Compound, Space group, Case, Method, Remark, Result
Pt-substitutional Ti in freestanding ML 1T-PtSe2, -, -, rev-vdW-DF2, not checked against measurements, formation energy when neutral (from hcp Ti and fcc Pt) -1.85 eV
an isolated pair of neutral Al and W atoms, -, "lowest electronic state found, spin-unrestricted", scalar-relativistic Hartree-Fock, unlike r2SCAN's, N↑ − N↓ at 2.2 Å separation 7; N↑ − N↓ at 2.4 Å separation 7
product complex of the gas-phase protolysis Ru(EtCp)(dmpd) + HCl → Ru(EtCp)Cl + Hdmpd, -, "singlet; Hdmpd: 2,4-dimethyl-1,3-pentadiene, dmpd: 2,4-dimethylpentadienyl", ωB97X-D3(BJ), -, distance between the Ru and C atoms whose bond is broken in the reaction 2.14 Å; MBO of the Ru–C bond that breaks in the reaction 2.38; distance between the H and Cl atoms whose bond is broken in the reaction 2.67 Å; MBO of the H–Cl bond that breaks in the reaction 0.00; Ru–Cl distance (bond formed in the reaction) 2.39 Å; Mayer bond order of the Ru–Cl bond formed in the reaction 0.79
Ni/Si-terminated NiSi(111) with N in a subsurface interstitial position, -, "axes b < a < c, 1.3 N atoms/nm², most stable site up to 2.15 Å deep", BEEF-vdW on rescaled rev-vdW-DF2 geometries, the same calculation in rev-vdW-DF2 missed its lab check on pure metals, absorption energy of N relative to NH3(g) − 3/2 H2(g) (negative = exothermic) 1.80 eV; E_rel with respect to N_ads 1.60 eV
"NiAl (110) surface, bare before adsorption, with 13.0 × 10¹⁴ H atoms/cm² adsorbed", -, "reaction 1/2 H2(g) → H(surface), 0.92 nm² cell", rev-vdW-DF2//r2SCAN+rVV10, r2SCAN+rVV10 missed its lab check, "cumulative average reaction energy up to this coverage, starting from zero -0.16 eV; mean differential reaction energy over the coverage step from 8.7 per nm² to this coverage -0.02 eV"
CH3N(C)CH(O)CHN(C)CH3 adsorbed on Co(0001), -, -, r2SCAN+rVV10//rev-vdW-DF2, the same calculation in rev-vdW-DF2 missed its lab check, ΔE_f [CH4(g)/NH3(g)/H2O(g)/H2(g) reference] 8.86 eV
moly disilicide (MoSi2), No. 139, "Ag diffusing by the vacancy mechanism, on Si's site, paired with a vacancy of Si", optB86b-vdW on r2SCAN geometries, not checked against measurements; may not be converged with the cell's size, "E_b(solute–vacancy), with E_b > 0 for attraction -0.32 eV"
Σ11 (113)[1-10] symmetric tilt grain boundary of CaF2-structured CoSi2 with substitutional Ag on Si sites, -, 1.07 solute atoms per nm², RPBE, not checked against measurements, minimum E_seg with respect to an equivalent bulk CoSi2 site (negative if bound) -1.34 eV